Computed values

Calculations on a 2D slab of WSSe with r2SCAN (remark: doubtful) yield an ionization potential (IP) of 5.98 eV.
Calculations on NbP (I41md, tetragonal) ((100) plane strained biaxially by +0.5%) with PET-MAD-S 1.6 (machine-learned potential) yield a lowest q = 0 optical phonon frequency ν_opt (minus sign if imaginary) of 174.9 cm-1.